Zr4RhGa (I422); HSE06; theoretical bandgap energy: 0.00 eV
MgCd2BeSe4 (Pm), on the lattice of MgCd2BeS4; PBEsol; theoretical bandgap energy: 1.61 eV
Pb₂SnBr₆ (R3̄m, no. 166), at 2 GPa; RS-DDH; theoretical bandgap energy: 3.12 eV
GeTi₃C₃Sn (Amm2, no. 38); HISS; theoretical bandgap energy: 0.00 eV
SrLaN4 (C2); HSE06; theoretical bandgap energy: 0.00 eV
ScLaRu2Sn2 (P4mm); LDA; theoretical bandgap energy: 0.00 eV
Rb₂LiBi (Cmcm, no. 63); PBEsol; theoretical bandgap energy: 0.38 eV
TaTi2Al4 (I4/mmm); r2SCAN+rVV10; theoretical bandgap energy: 0.00 eV
FrNiH (Cmcm), on the lattice of FrPdH; optB88-vdW; theoretical bandgap energy: 0.00 eV
ordered InGaTe₂.₅Se₀.₅ (Cm, no. 8); HSE06+D3(BJ); theoretical bandgap energy: 1.03 eV
chalcopyrite CdSnP₂ (I4̄2d, no. 122), sheared by +4.5% between the [001] and [100] axes; rSCAN; theoretical bandgap energy: 0.64 eV [lab value: unstrained CdSnP2 (chalcopyrite, I-42d): band gap 1.16 eV]
Ir2PtNi (I-4m2), -0.75% biaxial strain in the (001) plane; AM05; theoretical bandgap energy: 0.00 eV
ordered BeZn₁.₅Cd₀.₅Te₃ (P1, no. 1); PBEsol; theoretical bandgap energy: 1.73 eV
MgCd3Te4 (C2/m); PBEsol; theoretical bandgap energy: 0.00 eV
CaZnGe (P63/mmc); optB88-vdW; theoretical bandgap energy: 0.00 eV
ScClBr₂ (C2/m, no. 12); DD-RSH-CAM; theoretical bandgap energy: 6.03 eV
Ba₄PoTe₃ (Pm3̄m, no. 221), under biaxial strain of +0.8% in the (001) plane; HSE06; theoretical bandgap energy: 2.26 eV
Nb₄Mo (I4/m, no. 87); AM05; theoretical bandgap energy: 0.00 eV
SnPb3O4 (I4mm); DD-RSH-CAM; theoretical bandgap energy: 2.33 eV
Ba3SSe2 (P-3m1), on the lattice of Pb3SSe2; HSE06; theoretical bandgap energy: 2.43 eV
ordered In₀.₄Ga₀.₆P₀.₆As₀.₄ (R3m, no. 160), biaxially strained by +1.5% in the (112̄0) plane, cell otherwise fixed; HSE03; theoretical bandgap energy: 0.51 eV
Rb2AcLaSe4 (P2/m); HSE06; theoretical bandgap energy: 3.15 eV
MoTiAl2 (P4/mmm); HSE06; theoretical bandgap energy: 0.00 eV
ordered Mg₀.₂Hg₀.₈S₀.₂Te₀.₈ (I4̄m2, no. 119), under biaxial strain of +0.75% in the (001) plane; optB86b-vdW; theoretical bandgap energy: 0.00 eV